revPBE gives Zn4TeSeS2 in Cm an energy of formation of -0.6 eV per atom.